First-principles data

With r2SCAN meta-GGA, we obtain for Li1 Np1 O6 P1 (P-1) a formation energy from the elements of -2.75 eV atom⁻¹.
With r2SCAN+rVV10, we obtain for SrLa5As6 (C2/m) an unscreened Drude plasma energy of 2.39 eV, a lowest unscreened intraband plasma energy over electric-field directions of 2.32 eV, a lowest bulk plasmon energy of 10.44 eV, a solar absorptance of an opaque sample of 68 %, a luminous transmittance T_lum for a 10 nm thin film of 53 % and a bandwidth of hyperbolic dispersion of 0.00 eV.
With HSE06 hybrid DFT, we obtain for Eu1 H1 I1 (P4/nmm) a theoretical E_gap of 2.58 eV.
Calculations on Ge1 Sn2 Sr8 (C2/m) with r2SCAN meta-GGA yield a mean Sr Bader volume of 29.5 Å³, a mean Sn Bader volume of 67.6 Å³ and a mean Ge Bader volume of 64.0 Å³.
With r2SCAN meta-GGA, we obtain for Ba1 O6 Sn1 Sr1 Zr1 (F-43m) a compression modulus of 165 GPa.
Calculations on Ag2 Au6 Pd3 (C2/m) with r2SCAN meta-GGA yield a formation energy from the elements of -0.12 eV atom⁻¹.
With r2SCAN meta-GGA, we obtain for Ca2Co3As4 (P-4m2) a normalized volume derivative of the magnetic moment, (V/M)(dM/dV) of 2.20 and a bulk modulus of 88.4 GPa.
With r2SCAN meta-GGA, we obtain for Ba4InNbO8 (Cmmm) a band gap pressure coefficient of -7.5 meV/GPa, a theoretical band gap volume deformation potential of 0.82 eV, a theoretical hydrostatic deformation potential of the lowest direct gap (dE/d ln V) of 1.27 eV and a bulk modulus of 110 GPa.
With r2SCAN meta-GGA, we obtain for P2 Pt7 Sn2 Y1 (I4/mmm) a Sn 5p PDOS per atom integrated over occupied states of 2.4, a barycentre of the filled part of the Sn 5p band referenced to the Fermi energy of -3.15 eV, a P 3p PDOS per atom integrated over occupied states of 3.4 and a barycentre of the filled part of the P 3p band referenced to the Fermi energy of -5.15 eV.
Calculations on NaLuSe2 (R-3m) with r2SCAN+rVV10 yield an average Na Bader charge of 0.86 e, an average Lu Bader charge of 1.92 e and an average Se Bader charge of -1.39 e.
Calculations on Co1 Cu1 O7 P2 (P1) with r2SCAN+U yield an average Cu Bader charge of 1.33 e, an average Co Bader charge of 1.49 e, an average P Bader charge of 3.90 e and an average O Bader charge of -1.52 e.
With r2SCAN+U, we obtain for Cl1 F6 Np2 (Immm) an average Np Bader charge of 2.62 e, an average Cl Bader charge of -0.65 e and an average F Bader charge of -0.77 e.
With r2SCAN meta-GGA, we obtain for La2 S5 Ti1 (Pnma) a bulk modulus of 86.7 GPa.
With r2SCAN+rVV10, we obtain for C2H5Cu2N5O5S (P21/c) a N 2p PDOS per atom integrated over occupied states of 3.9, a VBM-referenced center of mass of the occupied N 2p partial DOS of -5.71 eV, a H 1s PDOS per atom integrated over occupied states of 0.4, a VBM-referenced center of mass of the occupied H 1s partial DOS of -7.86 eV, a S 3p PDOS per atom integrated over occupied states of 1.2 and a VBM-referenced center of mass of the occupied S 3p partial DOS of -6.76 eV.
Calculations on FeSnF6 (C2/m) with r2SCAN+U yield an energy above the hull (EAH) of 14 meV per atom, a D_calc of 3.82 g cm⁻³ and a SOC-corrected formation energy of -2.658 eV atom⁻¹.
With r2SCAN meta-GGA, we obtain for Al1 O4 Sb1 (I41md) a bulk/shear modulus ratio of 1.70, a v_l of 8.30 km/s, a transverse speed of sound of 4.77 km/s, a Debye-averaged speed of sound of 5.29 km/s, a Debye temperature θ_D of 727 K and a κ_ph,min of 2.1 W/m-K.
With r2SCAN meta-GGA, we obtain for Hf2NiGa3 (Cm) an interband contribution to ε_2 at 0.5 eV of 63, an interband contribution to ε_2 at 0.75 eV of 41, an interband contribution to ε_2 at 1 eV of 35, an interband contribution to ε_2 at 1.25 eV of 24, an interband contribution to ε_2 at 1.5 eV of 21 and an interband contribution to ε_2 at 2 eV of 17.
With r2SCAN meta-GGA, we obtain for Cu2 Ga3 Zr1 (Cmmm) an avg. Im ε_inter for λ from 800 to 2500 nm of 24.
Calculations on SrIrCuGa (R3m) with r2SCAN meta-GGA yield a nearest-neighbour bond length d(Ir–Ga) of 2.49 Å, a nearest-neighbour bond length d(Cu–Ga) of 2.55 Å and a nearest-neighbour bond length d(Sr–Cu) of 2.98 Å.
Calculations on Fe3 V2 Zn1 (P4/mmm) with r2SCAN meta-GGA yield a nearest-neighbour bond length d(V–Fe) of 2.48 Å and a nearest-neighbour bond length d(Fe–Zn) of 2.56 Å.
Calculations on Mg3Ir4Ge4 (Immm) with r2SCAN meta-GGA yield an absorption cross section per unit volume of a small sphere in water from 400 to 700 nm of 14 μm²/μm³ and an absorption cross section per unit volume of a small sphere in water from 700 to 1350 nm of 5.5 μm²/μm³.
With r2SCAN+rVV10, we obtain for As1 Au1 Cs1 Rb1 (P21/m) an electron effective mass m* of 0.39 m0.
Calculations on O10 Te2 V2 Zn1 (P-1) with HSE06 hybrid DFT yield a theoretical E_gap of 3.09 eV.
Calculations on Au1 F6 Ru1 (C2/m) with r2SCAN+rVV10 yield a cell volume per atom of 13.4 A^3/atom.